{"formula": "intermetallic CoRh3", "sg": "#65", "case": "constrained to the CoCu3 lattice", "xc": "vdW-DF-C09", "net magnetic moment [μB per atom]": 0.41}
{"formula": "Li2NbPO6", "sg": "#146", "xc": "PBE", "theoretical band gap [eV]": 3.13}
{"formula": "PbSi4C3Ge2", "sg": "#160", "xc": "r2SCAN+rVV10", "lattice constant a [Å]": 3.157, "lattice constant c [Å]": 52.62, "density [g/cm³]": 5.492, "mean distance to the nearest neighbour [Å]": 2.092, "shortest distance from Pb to its first shell of neighbours [Å]": 2.398, "longest distance from Pb to its first shell of neighbours [Å]": 2.398}
{"formula": "intermetallic Pb3Sn", "sg": "#12", "xc": "r2SCAN", "remark": "without LO-TO splitting", "highest zone-center phonon frequency [cm⁻¹]": 89}
{"formula": "Ba3ZrTi2O9", "sg": "P4mm", "case": "+1% biaxial strain in the (001) plane", "xc": "SCAN", "remark": "doubtful: the cell isn't fully relaxed", "theoretical band gap [eV]": 2.10}
{"formula": "ordered ReS0.5Te1.5", "sg": "#156", "xc": "rSCAN", "remark": "doubtful: it includes the strain energy of another functional's geometry", "formation energy [eV per atom]": 0.08}
{"formula": "ordered Zr0.25Ti0.75O2", "sg": "#65", "case": "sheared by +1.5% between the [100] and [010] axes", "xc": "GFN1-xTB (tight binding)", "lowest optical phonon at the zone centre (negative if imaginary) [cm⁻¹]": -181.5}
{"formula": "manganese iron nickel phosphide (MnFeNi2P2)", "sg": "#31", "xc": "PET-OMat-S (machine-learned potential)", "shear modulus (Hill average) [GPa]": 64.42, "Young's modulus (Hill average) [GPa]": 172.7}